Computed values

1. WSTe (space group No. 160), nanosheet, N = 2 layers: PBE+D3(BJ) (remark: doubtful) EA 3.02 eV
2. wurtzite MgTe (space group P63mc), (11-20) surface, 11.4 Å film: DFT-LDA EA 3.64 eV